Calculated properties

* BeAs2 (P21/c), 600 K: r2SCAN phonon frequency below which 50% of the heat is carried 57 1/cm, phonon frequency below which 90% of the heat is carried 124 1/cm
* indium oxychloride (Pmmn), 300 K: r²SCAN+rVV10 phonon frequency below which 50% of the heat is carried 48 1/cm, phonon frequency below which 90% of the heat is carried 224 1/cm
* hafnium titanate (P1), 600 K: r2SCAN phonon frequency below which 50% of the heat is carried 52 1/cm, phonon frequency below which 90% of the heat is carried 263 1/cm
* BaMnO2Br (Cmcm), 600 K: r²SCAN+U phonon frequency below which 50% of the heat is carried 85 1/cm, phonon frequency below which 90% of the heat is carried 357 1/cm